Simulation summary

| formula | space group | method | lattice constant a [Å] | lattice constant b [Å] | lattice constant c [Å] |
|---|---|---|---|---|---|
| In3Al2N3As2 | Cm | r2SCAN | 12.29 | 3.654 | 9.212 |